DFT results

Compound, Case, Functional, Remark, Result
a free-standing (011) film of 8 cation layers cut from polar orthorhombic (Pca21) Hf0.5Zr0.5O2, "polar axis c, Hf and Zr in alternate planes, with 1 × (O replaced by NH) on each face per 37 Å² cell, faces named by its polarization as cut", PBEsol on r2SCAN+rVV10 geometries, "not checked against measurements; the film left that phase as it relaxed, and what it became depends on the search; rough, as the bare film leaves this phase", "substitution energy relative to the clean slab, per O replaced by NH, with NH3 as reactant and H2O as by-product (negative if exothermic) 1.119 eV"
Si, "pair made of In at a substitutional site and Te at a substitutional site, charge +1, atom: In with 3 Si at 2.49 Å and 1 Te at 2.85 Å, part of the defect", HSE06 ΔSCF on r2SCAN geometries, "such values missed their lab check, which had only other elements; one k-point can split like atoms by about 0.3 eV", In 3d XPS chemical shift vs. In on the Si site (q = -1) 1.18 eV
free pair of neutral lithium and scandium atoms, "lowest electronic state found, unrestricted calculation", scalar-relativistic Hartree-Fock, unlike r2SCAN's, number of unpaired electrons (nα − nβ) at r = 0.1 Å 6
bare Ru(0001), "reaction [C6H6N]* + Ru(PhEt)(Et-chd) → [C6H6N]Ru(PhEt)* + Et-chd (Ru(PhEt)(Et-chd) = (1-ethyl-1,4-cyclohexadiene)(ethylbenzene)ruthenium) at a full inhibitor layer of aniline (bound by aniline → C6H6N* + ½ H2; 1.9 per nm²), 1.57 nm² cell", r2SCAN+rVV10, not checked against measurements; a spectator ligand has slipped on or left its metal, energy of the separated products relative to the separated reactants -0.55 eV
amorphous InGaZnO4 cooled from the melt at 3 K/ps, "O atom (bonded to 2 In and 1 Ga; 1.77 Å from the defect) at interstitial H (charge +1; as a hydroxyl; nearest metals In at 2.3 Å, Zn at 2.4 Å, Zn at 2.4 Å, Ga at 2.7 Å and In at 2.8 Å)", DFT (r2SCAN), "not checked against measurements; a learned potential made the glass; includes a lasting rearrangement of the glass; without the cell's charged background, about 0.2 eV higher per unit of positive charge; with the core hole its sign may differ", "ΔEB(O 1s, initial state) with respect to the pristine-film O average -0.69 eV; defect-induced initial-state shift in the O 1s binding energy of the same atom 0.17 eV"
W(110) (clean surface), "reaction AlMe2(OiPr) → AlMe(OiPr)* + Me* (AlMe2(OiPr) = isopropoxodimethylaluminium), 1.13 nm² supercell", rev-vdW-DF2//r2SCAN+rVV10, r2SCAN+rVV10 missed its lab check on barriers; an unconfirmed saddle, surface reaction barrier starting from the adsorbed state 0.03 eV; ΔETS (vs. separated reactants) -2.55 eV
gaseous Si(OH)3(OEt), name: ethoxytrihydroxysilane, binary-encounter-Bethe (BEB) theory on Hartree-Fock orbitals with an ωB97M-V threshold, not checked against measurements, "σ_ion (total, electron impact, 100 eV) 13.9 Å²; σ_ion (total, electron impact, 200 eV) 11.7 Å²; σ_ion (total, electron impact, 500 eV) 7.21 Å²; σ_ion (total, electron impact, 1000 eV) 4.45 Å²"
the aqueous cleavage of the Si-C bond of Si(OSiH3)3-CH3 (a cluster model of a low-k organosilicate) by water, "3 further explicit waters, in pure water, associative path", ωB97M-V/SMD//B3LYP-D4, this method missed its lab check, "electronic complexation energy (reactant complex minus separated reactants) -24.5 kJ/mol; TS1 electronic energy relative to infinitely separated reactants (Si-O bond forming, 2 H transfers) 55.5 kJ/mol; electronic energy of TS2 (Si-C bond cleavage and H transfer) relative to the separated reactants 145.8 kJ/mol; Eel(product complex) − Eel(separated reactants) -111.8 kJ/mol"
4H-SiC, "C-site La, 4H polytype, off-center La on the hexagonal C site, charge state -1, free-carrier scattering neglected, defect concentration 1×10²⁰ cm⁻³, directionally averaged", HSE06 (partly with r2SCAN force constants) + T-matrix and Boltzmann transport, "the same calculation in r2SCAN missed its lab check on dopants that give free carriers; from a small supercell, whose images affect the defect strongly", "κL (300 K, defect mass perturbation only) 154 W/m-K"
monoclinic HfO2, "pair made of O-site C and O-site N, charge 0, spin 1/2, on the O site with 4 Hf at a mean 2.20 Å and the O site with 3 Hf at a mean 2.08 Å, about C1 symmetry, nucleus: Hf with 6 O at 2.05 to 2.25 Å and 1 N at 2.55 Å, 3.87 Å from the atom with the most spin", PBEsol on HSE06 geometries, this charge is never the stable one, Voronoi spin population of the atom 0.019 electrons
cubic Y2O3, "O-site F, charge 0, spin 1/2, about C1 symmetry, nucleus: F with 4 Y at 2.33 to 2.60 Å, part of the defect, 2.6 Å from the atom with the most spin", r2SCAN on HSE06 geometries, this charge is never the stable one, Voronoi spin population of the atom 0.009 electrons
polar o-phase (Pca21) HfO2 (100) film with 6 layers of metal ions and vacuum on both sides, "polar axis c, 1×2 cell, bare, doped with 1 La for Hf and 1 interstitial H per 51 Å² cell, dopants in the middle layers", r2SCAN on r2SCAN+rVV10 geometries, not checked against measurements; the doped film is only metastable, energy to dissolve hexagonal La2O3 along with H2O in the host and precipitate monoclinic HfO2 0.698 eV per La; absolute difference in vacuum-level step between the doped and undoped films 0.13 eV
an O vacancy with added F near the interface of amorphous Al2O3 on amorphous InGaZnO4, 5.1 Å into the amorphous Al2O3 from interface 2, hybrid DFT (HSE06), one site in one model; includes a wider rearrangement of the stack; a lower structure may be missing; not checked against measurements, "binding energy (positive if bound) relative to interstitial F 4.2 Å into the amorphous Al2O3, Fermi level at the VBM of amorphous InGaZnO4 0.78 eV; F binding energy relative to interstitial F 4.2 Å into a-Al2O3, positive if bound, EF at midgap of a-InGaZnO4 0.78 eV; EB, positive when bound, relative to interstitial F 4.2 Å deep in amorphous Al2O3, EF = E_CBM of amorphous InGaZnO4 0.78 eV"
Ge(100)-(2×1) surface made up of H–Ge–Ge–OH dimers with all OH groups on one side of the row, "band of the O-H stretch of OH bonded to Ge (one mode per cell) at the reacting site after the step O-H* + SiMe3(NMe2) → O-SiMe3* + HNMe2, cell area 1.3 nm²", r2SCAN+rVV10, "not checked against measurements; this method's intensities are noisy on Si and Ge, and weak ones by twofold or more; the product may have lower forms", IR intensity per cell from the dynamic dipole normal to the surface 24 km/mol
reaction ring-C6* → chain-C6* on Al-terminated θ-CuAl2(001), "chain-C6: a chain of bare carbon atoms, ring-C6: a ring of bare carbon atoms", optB88-vdW//rev-vdW-DF2, not checked against measurements; the surface itself rearranges, reaction energy at infinite separation of the adsorbed species -0.93 eV
reaction Si(CH3)(N(C(CH3)(NCH(CH3)2))(CH(CH3)2))* → SiN(C(CH3)(NCH(CH3)2))(CH(CH3)2)* + CH3* on Cu(111), -, RPBE//rev-vdW-DF2, not checked against measurements, reaction energy at infinite separation of the adsorbed species 0.54 eV
OH-terminated amorphous SiO2 (4.1 OH nm⁻²), "band of the rock of CH3 bonded to Si (the 2nd highest in wavenumber of 3 such; one mode per cell) at the reacting site after the step O-H* + SiMe3(NMe2) → O-SiMe2(NMe2)* + CH4, cell area 1.5 nm²", rev-vdW-DF2, "such values missed their lab check in r2SCAN+rVV10; one small patch, and a learned potential made the glass; the product may have lower forms", harmonic frequency 727 cm⁻¹
gas-phase reaction CrO2Cl2 → CrOCl2 + O, -, a collision-limit estimate on PBE0-D3(BJ), not checked against measurements, common logarithm of an upper bound on the high-pressure-limit rate constant in s⁻¹ at 200 °C -19.5; common logarithm of an upper bound on the high-pressure-limit rate constant in s⁻¹ at 300 °C -12.9; common logarithm of an upper bound on the high-pressure-limit rate constant in s⁻¹ at 400 °C -8.3
Σ5 (001) twist grain boundary in fcc Al, -, RPBE, the same calculation in r2SCAN missed its lab check, σGB (grain boundary energy) 0.354 J/m2
"Hf0.5Zr0.5O2 in the tetragonal P42/nmc structure with Sr replacing 6.25% of the cations, charge-balanced by vacancies on 3.12% of the O sites", "Hf15Zr15Sr2O62 SQS supercell, one configuration, matched to the polar phase's (001) plane at 0% biaxial strain, own lowest-energy orientation", r2SCAN+rVV10, "the tetragonal cell is distorted, and is tetragonal only on average", "volume/cation 33.96 Å3; average in-plane stress (positive = tensile, negative = compressive) 0.4 GPa"
reaction Ir(acac)(CO)2* → Ir(CH3C(O)CC(CH3)O)(CO)2* + H* on Ir(111) precovered with 7.4 O per nm², "1.61 nm² cell, acac: acetylacetonate", RPBE//rev-vdW-DF2, -, "ETS relative to the gas-phase reactant 2.64 eV; ΔΔE_TS (covered − clean, each vs. gas phase) 2.07 eV"
Cl/Si(001)-(2×1) with one subsurface Ge atom under the active site, "reaction SiH4(g) + Cl* → H* + SiH3Cl(g) (exchange with a surface group; the two bonds swap partners) at a surface Si atom, 2.36 nm² surface cell", rev-vdW-DF2//r2SCAN+rVV10, not checked against measurements, "E_ads of the unreacted molecule (negative = bound) -0.13 eV; overall reaction energy, from separated reactants to separated products 0.02 eV; reaction energy from separated reactants to adsorbed products, before desorption 0.12 eV"
amorphous In-Ga-Zn-O (In:Ga:Zn = 1:4:1), metal with the most spin at an O vacancy (charge +1), DFT (r2SCAN), not checked against measurements; a learned potential made the glass; this method's Ga and In couplings were 30 to 70% too small in two measured radicals; the isotropic part lacks core polarization; such forms are almost never the stable ones, "isotropic ¹¹⁵In hyperfine coupling (mean over 5 sites where that is In) 4968 MHz; ¹¹⁵In contact hyperfine constant (min over sites where that atom is In, N = 5) 1869 MHz; maximum ¹¹⁵In a_iso across the 5 sites where that metal is indium 8301 MHz; scatter (1σ) of the isotropic ¹¹⁵In hyperfine coupling (over 5 sites where that is In) 2560 MHz"
AbC AcB-stacked antiparallel heterobilayer of PtSe2 on HfSe2, "stacking notation starts at the bottom, capitals mark anions, common in-plane lattice imposed on the layers", r2SCAN+rVV10, not checked against measurements, van der Waals gap (distance between facing atomic planes) 3.116 Å; dipole potential step (upper vacuum relative to lower vacuum) -31.9 mV; interlayer shear mode frequency in the rigid-layer approximation 13.9 cm⁻¹; interlayer breathing mode frequency in the rigid-layer approximation 26.5 cm⁻¹; transferred electron density Δn (bottom layer → top layer) 1.13 ×10¹² cm⁻²